| Formula | System | Method | Remark | O K-edge XANES onset shift (same atom, with defect minus without) [eV] | ΔE_centroid (O K-edge XAS, relative to the same atom without the defect) [eV] |
|---|---|---|---|---|---|
| amorphous InGaZnO4 quenched at 270 K/ps | O atom (neighbours Ga at 1.86 Å (which has 5 O), Ga at 1.87 Å (3 O), Zn at 1.95 Å (5 O); 3.23 Å from the defect) at an O vacancy (charge 0; the missing O was bonded to 1 In, 2 Ga and 1 Zn; nearest metals Ga at 1.5 Å, Zn at 1.7 Å, Ga at 2.4 Å, In at 2.5 Å and In at 3.5 Å) | r2SCAN with half a core hole | such values missed their lab check; a learned potential made the glass | -0.60 | -0.06 |
| amorphous In-Ga-Zn oxide (In:Ga:Zn = 1:1:2) | O atom (neighbours Ga at 1.89 Å (which has 4 O), Zn at 1.97 Å (5 O), Zn at 2.06 Å (4 O), In at 2.63 Å (6 O); 2.02 Å from the defect) at an O vacancy (charge +2; the missing O was bonded to 2 In and 2 Zn; nearest metals Zn at 2.0 Å, In at 2.4 Å, In at 2.4 Å, Zn at 3.0 Å and Ga at 3.4 Å) | LAK with a full core hole on r2SCAN geometries | such values missed their lab check; a learned potential made the glass; includes a lasting rearrangement of the glass | -0.50 | -0.04 |
| amorphous indium gallium zinc oxide with an atomic ratio of In:Ga:Zn = 1:1:4 | O atom (of a hydroxyl; neighbours Ga at 1.92 Å (which has 4 O), Zn at 2.09 Å (4 O), Zn at 2.14 Å (4 O); H at 1.004 Å; 1.0 Å from the defect) at interstitial H (charge +1; as a hydroxyl; nearest metals Ga at 2.5 Å, Zn at 2.5 Å, Zn at 2.5 Å, Zn at 2.6 Å and Zn at 2.9 Å) | LAK with a full core hole on r2SCAN geometries | such values missed their lab check; a learned potential made the glass | 2.02 | 0.86 |
| amorphous In-Ga-Zn oxide (In:Ga:Zn = 1:3:6) | O atom (of a hydroxyl; neighbours Zn at 2.00 Å (which has 4 O), Zn at 2.12 Å (5 O), Zn at 2.19 Å (5 O); H at 0.990 Å; 0.99 Å from the defect) at interstitial H (charge +1; as a hydroxyl; nearest metals Zn at 2.4 Å, Zn at 2.5 Å, Zn at 2.6 Å, Zn at 2.8 Å and Zn at 2.9 Å) | LAK with a full core hole on r2SCAN geometries | such values missed their lab check; a learned potential made the glass; includes a lasting rearrangement of the glass | 1.26 | 0.57 |
| amorphous indium gallium zinc oxide with an atomic ratio of In:Ga:Zn = 1:2:1 | O atom (neighbours Ga at 1.92 Å (which has 4 O), Zn at 1.99 Å (4 O), Ga at 2.06 Å (3 O), In at 2.39 Å (6 O); 3.6 Å from the defect) at an O vacancy (charge 0; the missing O was bonded to 3 Ga; nearest metals Ga at 1.6 Å, Ga at 1.8 Å, Ga at 2.4 Å, Zn at 2.7 Å and Ga at 3.5 Å) | r2SCAN with half a core hole | such values missed their lab check; a learned potential made the glass | 0.16 | -0.29 |
| am-Ga2O3 | O atom (neighbours Ga at 1.83 Å (which has 4 O), Ga at 1.93 Å (4 O), Ga at 2.02 Å (5 O); 2.38 Å from the defect) at an O vacancy (charge 0; the missing O was bonded to 4 Ga; nearest metals Ga at 1.4 Å, Ga at 2.0 Å, Ga at 2.1 Å, Ga at 2.2 Å and Ga at 3.4 Å) | r2SCAN with half a core hole | such values missed their lab check; a learned potential made the glass | -0.27 | -0.32 |
| amorphous In-Ga-Zn oxide (In:Ga:Zn = 4:2:3) | O atom (neighbours Ga at 1.89 Å (which has 4 O), Ga at 2.11 Å (5 O), In at 2.16 Å (5 O), Zn at 2.17 Å (4 O); 1.68 Å from the defect) at an O vacancy (charge +2; the missing O was bonded to 1 In, 1 Ga and 1 Zn; nearest metals Zn at 2.0 Å, Ga at 2.5 Å, In at 2.5 Å, Zn at 3.2 Å and Ga at 3.6 Å) | r2SCAN with a full core hole | such values missed their lab check; a learned potential made the glass | 0.12 | -0.03 |
| amorphous In-Ga-Zn oxide (In:Ga:Zn = 2:1:1) | O atom (neighbours Ga at 1.89 Å (which has 4 O), In at 2.11 Å (6 O), Zn at 2.14 Å (4 O), In at 2.25 Å (6 O); 3.95 Å from the defect) at an O vacancy (charge +2; the missing O was bonded to 2 In, 1 Ga and 1 Zn; nearest metals Zn at 2.2 Å, Ga at 2.4 Å, In at 2.4 Å, In at 2.6 Å and Zn at 3.5 Å) | LAK with a full core hole on r2SCAN geometries | such values missed their lab check; a learned potential made the glass | 0.20 | 0.04 |
| amorphous In-Ga-Zn oxide (In:Ga:Zn = 10:1:1) | O atom (of a hydroxyl; neighbours In at 2.16 Å (which has 6 O), In at 2.16 Å (6 O), Zn at 2.39 Å (5 O); H at 0.985 Å; 0.98 Å from the defect) at interstitial H (charge +1; as a hydroxyl; nearest metals Zn at 2.2 Å, In at 2.5 Å, In at 2.6 Å, In at 2.7 Å and In at 2.9 Å) | LAK with a full core hole on r2SCAN geometries | such values missed their lab check; a learned potential made the glass | 2.49 | 1.10 |